First-principles data

## breakdown of CH3C(CH)O already adsorbed on iridium (111) into CH3CO* and CH*
rev-vdW-DF2 results
remark: this method missed its lab check
forward activation barrier from the adsorbed reactant: 0.61 eV

## isolated neutral O–Pt diatomic system, pair potential normalized to the Coulomb repulsion of the bare nuclei, lowest electronic state obtained
scalar-relativistic r2SCAN results
remark: not checked against measurements; lacks spin-orbit coupling, which matters here
screening function of the repulsive pair potential at 1.4 Å: -8.77e-05
screening function of the repulsive pair potential at 1.5 Å: -0.000540